Calculated properties

Compound, Symmetry, Case, Method, Quadrupolar coupling constant C_Q of ¹¹⁵In [MHz], N↑ − N↓ in the atom's Voronoi cell [electrons]
bixbyite diindium trioxide, Ia-3, "molybdenum-for-indium substitution next to a gallium-for-indium substitution, charge +1, spin 1, on the In site with 6 O at a mean 2.18 Å and the In site with 6 O at a mean 2.19 Å, about C1 symmetry, nucleus: In with 6 O at 2.12 to 2.25 Å, 3.32 Å from the atom with the most spin", r2SCAN on HSE06 geometries, 127, 0.011